Simulation summary

With PBEsol, we obtain for the carbon-face (111) surface of cubic SiC strained by +2.6% and functionalized with CN, hydrogen and SiH3 on one-third of the sites each (remark: counted from the hydrogen-terminated face) an added surface stress of -0.722 N/m.
Calculations on LaZrAs in P4/nmm with PBE yield a density of 6.75 g/cm³, an energy above competing phases of 57 meV/atom, a cohesive energy of 5.45 eV/atom and a states at Fermi level of 0.81 per eV per atom.